| compound | symmetry | theory | result |
|---|---|---|---|
| magnesium nickel oxide Mg$_2$NiO$_3$ | Immm | r2SCAN+U | average phonon frequency of the Mg atoms 348 cm^-1; average phonon frequency of the Ni atoms 233 cm^-1; average phonon frequency of the O atoms 444 cm^-1 |
| inverse weberite MnFeF$_5$·2H$_2$O | - | r2SCAN+U | average phonon frequency of the Mn atoms 195 cm^-1; average phonon frequency of the Fe atoms 279 cm^-1; average phonon frequency of the O atoms 378 cm^-1; average phonon frequency of the H atoms 1672 cm^-1; average phonon frequency of the F atoms 275 cm^-1 |
| Ag$_2$SrP$_4$O$_{12}$ | P4/nbm | DFT (r2SCAN) | average phonon frequency of the Ag atoms 79 cm^-1; average phonon frequency of the Sr atoms 134 cm^-1; average phonon frequency of the P atoms 628 cm^-1; average phonon frequency of the O atoms 516 cm^-1 |
| silver copper fluoride AgCu$_2$F$_6$ | C2/m | DFT (r2SCAN) | phonon band centre 238 cm^-1; T$_D$ derived from the average phonon frequency 456 K; maximum phonon gap 0 cm^-1; zero-point energy 44.2 meV per atom; mass-specific isochoric heat capacity at 298 K 0.565 J/(g K) |
| dipotassium tetrafluoroberyllate | Pnma | DFT (r2SCAN) | average phonon frequency of the K atoms 130 cm^-1; average phonon frequency of the Be atoms 733 cm^-1; average phonon frequency of the F atoms 271 cm^-1 |
| potassium hafnium fluoride K$_5$Hf$_2$F$_{13}$ | C2/m | DFT (r2SCAN) | average phonon frequency of the K atoms 142 cm^-1; average phonon frequency of the Hf atoms 167 cm^-1; average phonon frequency of the F atoms 283 cm^-1 |
| ordered Mg$_{0.75}$Hg$_{0.25}$Te | P$\bar{4}$3m | r2SCAN+rVV10 | average phonon frequency of the Mg atoms 228 cm^-1; average phonon frequency of the Hg atoms 58 cm^-1; average phonon frequency of the Te atoms 97 cm^-1 |
| Ni3PdO6 | R3 | r2SCAN+U | average phonon frequency of the Ni atoms 270 cm^-1; average phonon frequency of the Pd atoms 271 cm^-1; average phonon frequency of the O atoms 477 cm^-1 |
| barium manganese iridium oxide Ba$_3$Mn$_2$IrO$_9$ | R$\bar{3}$m | r2SCAN+U | average phonon frequency of the Ba atoms 99 cm^-1; average phonon frequency of the Mn atoms 308 cm^-1; average phonon frequency of the Ir atoms 179 cm^-1; average phonon frequency of the O atoms 396 cm^-1 |
| aluminate sodalite Al$_6$Sr$_4$O$_{12}$Se | - | DFT (r2SCAN) | average phonon frequency of the Sr atoms 122 cm^-1; average phonon frequency of the Al atoms 500 cm^-1; average phonon frequency of the O atoms 468 cm^-1; average phonon frequency of the Se atoms 102 cm^-1 |
| barium indium oxide | Pmm2 | DFT (r2SCAN) | average phonon frequency of the Ba atoms 108 cm^-1; average phonon frequency of the In atoms 164 cm^-1; average phonon frequency of the O atoms 337 cm^-1 |
| bismuth indium gallium sulfide BiIn$_2$GaS$_6$ | P2$_1$/m | r2SCAN+rVV10 | average phonon frequency of the Bi atoms 78 cm^-1; average phonon frequency of the In atoms 119 cm^-1; average phonon frequency of the Ga atoms 176 cm^-1; average phonon frequency of the S atoms 240 cm^-1 |
| titanium cobalt boride Ti$_3$Co$_{20}$B$_6$ | Fm$\bar{3}$m | DFT (r2SCAN) | average phonon frequency of the Ti atoms 221 cm^-1; average phonon frequency of the Co atoms 231 cm^-1; average phonon frequency of the B atoms 510 cm^-1 |
| SnMnZnCuSe$_4$ | I$\bar{4}$ | r2SCAN+rVV10 | phonon band centre 134 cm^-1; T$_D$ derived from the average phonon frequency 257 K; maximum phonon gap 0 cm^-1; zero-point energy 25.0 meV per atom; mass-specific isochoric heat capacity at 298 K 0.309 J/(g K) |
| HfCuGe2 | P4/nmm | DFT (r2SCAN) | average phonon frequency of the Hf atoms 119 cm^-1; average phonon frequency of the Cu atoms 158 cm^-1; average phonon frequency of the Ge atoms 172 cm^-1 |
| perovskite neodymium scandium oxide | - | DFT (r2SCAN) | average phonon frequency of the Nd atoms 134 cm^-1; average phonon frequency of the Sc atoms 302 cm^-1; average phonon frequency of the O atoms 396 cm^-1 |
| calcium lanthanum selenide CaLa$_2$Se$_4$ | I$\bar{4}$2d | r2SCAN+rVV10 | average phonon frequency of the Ca atoms 151 cm^-1; average phonon frequency of the La atoms 108 cm^-1; average phonon frequency of the Se atoms 131 cm^-1 |
| potassium gadolinium sulfide KGdS$_2$ | R$\bar{3}$m | r2SCAN+rVV10 | average phonon frequency of the K atoms 130 cm^-1; average phonon frequency of the Gd atoms 109 cm^-1; average phonon frequency of the S atoms 217 cm^-1 |
| copper nickel fluoride CuNiF$_6$ | R$\bar{3}$ | r2SCAN+U | average phonon frequency of the Cu atoms 282 cm^-1; average phonon frequency of the Ni atoms 286 cm^-1; average phonon frequency of the F atoms 316 cm^-1 |
| C$_4$H$_6$O$_6$Zn | P2$_1$/c | r2SCAN+rVV10 | average phonon frequency of the Zn atoms 165 cm^-1; average phonon frequency of the H atoms 1659 cm^-1; average phonon frequency of the C atoms 905 cm^-1; average phonon frequency of the O atoms 484 cm^-1 |
| Ge2SeS | P21/m | r2SCAN+rVV10 | average phonon frequency of the Ge atoms 133 cm^-1; average phonon frequency of the Se atoms 139 cm^-1; average phonon frequency of the S atoms 223 cm^-1 |
| Y3RuO7 | Amm2 | DFT (r2SCAN) | average phonon frequency of the Y atoms 177 cm^-1; average phonon frequency of the Ru atoms 268 cm^-1; average phonon frequency of the O atoms 415 cm^-1 |
| calcium copper nitride CaCuN | P4$_2$/mmc | DFT (r2SCAN) | average phonon frequency of the Ca atoms 211 cm^-1; average phonon frequency of the Cu atoms 176 cm^-1; average phonon frequency of the N atoms 431 cm^-1 |
| CrNiAg$_2$F$_7$ weberite | - | r2SCAN+U | average phonon frequency of the Ag atoms 80 cm^-1; average phonon frequency of the Ni atoms 233 cm^-1; average phonon frequency of the Cr atoms 342 cm^-1; average phonon frequency of the F atoms 292 cm^-1 |